Computed values

tetragonal ZrP$_{2}$S$_{6}$ (P4$_{2}$/m), Pb substituting for P, 1/8 substitution by r2SCAN meta-GGA => total spin moment per cell 1 Bohr magnetons, maximum local spin moment 0.365 Bohr magnetons
GeAs2Te4 (R-3m), Re substituting for Ge, 1 in 4 by rVV10 => total spin moment per cell 1.064 Bohr magnetons, maximum local spin moment 0.761 Bohr magnetons
tetragonal Pd$_{4}$Zr$_{3}$Sb$_{4}$ (I$\bar{4}$2m), neutral Sb vacancy (site 1 of 2), supercell of 33 atoms by r2SCAN+D3(BJ) (remark: doubtful: the moment doesn't fit the electron count, so bands are partly filled on this k-mesh) => total spin moment per cell 0.780 Bohr magnetons, maximum local spin moment 0.147 Bohr magnetons
Ca7CuPt2O12 (C2), Bi substituting for Pt, 1 in 4 by r2SCAN meta-GGA => total spin moment per cell 1 Bohr magnetons, maximum local spin moment 0.622 Bohr magnetons